Computed values

r2SCAN predicts that hexagonal Hg₄Zr₅ in P6₃/mcm has a maximum on-site magnetic moment of 0.56 μ_B, a saturation magnetisation μ_0M_s of 0.00 T, a magnitude of the spin polarisation P at the Fermi energy of 0.00 % and a FM stabilisation energy against the most favourable competing order of -48 meV per magnetic atom.
r2SCAN+rVV10 predicts that Sr2ErMoO6 in P21/c has a heat of formation of -3.15 eV/atom.
the study of doping limits (r2SCAN+rVV10, against HSE06's band edges) predicts that AgCuZnSnSe4 in I-4 has an n-type doping limit below the conduction band minimum of 0.138 eV and a p-type pinning energy relative to the VBM of 0.13 eV.
r2SCAN gives the (001) surface of tetragonal BaBr₂F₂Pb in P4mm a γ_surf of 0.15 J m⁻².
r2SCAN+rVV10 gives BaThN2 in P63/mmc a heat of formation of -1.49 eV/atom.
r2SCAN predicts that monoclinic Al₇Au₄Y₃ in C2/m has a compression modulus of 107 GPa.
r2SCAN predicts that monoclinic AlMgO₅P in P2₁/c has a rigidity modulus of 47 GPa and an elastic modulus of 120 GPa.
r2SCAN predicts that the (010) surface of triclinic AlNaO₈Si₃ in P1̄ has a γ_surf of 1.32 J m⁻².
r2SCAN gives orthorhombic As₂CaCu in Pnma a mean atomic volume of 19.9 Å³ per atom.
r2SCAN predicts that orthorhombic Pt₂Se₂Y₇ in Imm2 has a mean atomic volume of 25.6 Å³ per atom.
HSE06 predicts that orthorhombic CsNaS₃ in Cmc2₁ has a calculated energy gap of 2.55 eV.
r2SCAN gives orthorhombic Cu₃O₆Pb in Cmmm a magnetic moment of 0.00 μ_B/atom.
r2SCAN predicts that tetragonal BiGa₂Se₄ in P4/nnc has a rigidity modulus of 18 GPa and an elastic modulus of 43 GPa.
r2SCAN predicts that orthorhombic FeSn₃ in Cmce has a mean formation energy of a set of vacancies of 0.71 eV.
r2SCAN predicts that the (211) surface of orthorhombic CdMg₄₀N₃₂Zn₇ in Imm2 has a γ_surf of 1.50 J m⁻².
r2SCAN predicts that the (001) surface of Fe11Co5 in P4/mmm has a γ_surf of 2.88 J m⁻².